According to r2SCAN+U, ZrNiF₆ in Fm3̄m, no. 225 has a maximum sphere-projected spin moment of 1.77 μ_B.
According to HSE06, MoMg₃H₆ in R3̄, no. 148 has a calculated band gap of 1.77 eV.
At the r2SCAN+rVV10 level, AlRb₂CsAs₂ in Ibam, no. 72 shows an a-axis hole effective mass of 0.52 m_0, a hole effective mass along the c axis of 0.78 m_0 and an effective mass of holes in the b direction of 4.8 m_0.
At the r2SCAN level, Am₃O₃S in R3̄, no. 148 shows a magnetic moment per atom of 2.71 μB per atom.
At the r2SCAN level, YCu2Zn5 in Immm shows a B0 of 94 GPa.
At the r2SCAN level, Zn₆Pt₄La in P6̄m2, no. 187 shows a C11 of 173 GPa, a C12 of 117 GPa, a C13 of 110 GPa, a C33 of 186 GPa and a C44 of 33.7 GPa.
According to r2SCAN+U, KFeCO₇P in P2₁, no. 4 has an average volume per atom of 15.4 Å³ per atom.
At the HSE06 level, AlCe₃S₆ in Cmc2₁, no. 36 shows a calculated Eg (direct) of 2.75 eV.
At the r2SCAN + SOC level, Ga₂Na₂O₃ in C2/m, no. 12 shows a valence-band spin splitting of 0.00 meV, a valence-band linear Rashba/Dresselhaus spin-splitting coefficient of 0.00 eV Å, a conduction-band spin splitting Δc of 0.00 meV and a spin-splitting parameter α of the conduction band of 0.00 eV Å.
According to r2SCAN, Ra2BiScO6 in Fm-3m has a zz component of the Ra electric-field-gradient tensor in its principal axis system of 0.00 ×10²¹ V/m², a zz component of the Bi electric-field-gradient tensor in its principal axis system of 0.00 ×10²¹ V/m², a zz component of the Sc electric-field-gradient tensor in its principal axis system of 0.00 ×10²¹ V/m², a zz component of the O electric-field-gradient tensor in its principal axis system of 9.86 ×10²¹ V/m², a ηQ(O) of 0.00 and a magnitude of CQ(O) of 6.10 MHz.
According to r2SCAN, In₂TiHf₃C₂ in P3m1, no. 156 has a DOS(EF) of 0.25 per eV per atom.
According to r2SCAN, ErCdGa in P-62m has a G of 56.8 GPa, an E of 137 GPa, a Poisson's ratio (μ) of 0.21, a calculated density of 9.05 g/cm3, a B of 78.4 GPa and a universal anisotropy index A^U of 0.12.